Within HSE06 on r²SCAN geometries, an H atom (of a hydroxyl; nearest O at 0.983 and 1.82 Å; its O has Ga at 1.93 Å (which has 5 O), In at 2.21 Å (6 O), Ga at 2.34 Å (5 O)) at interstitial H (charge +1; as a hydroxyl; nearest metals Ga at 2.4 Å, In at 2.6 Å, Ga at 2.8 Å, Ga at 2.9 Å and In at 3.0 Å) in a-InGaO (In:Ga = 2:1) (remark: such values missed their lab check, which had only other elements; a learned potential made the glass) is found to have a ²H quadrupole coupling C_Q (eQV_zz/h) of 0.238 MHz and a η$_Q$ of 0.09.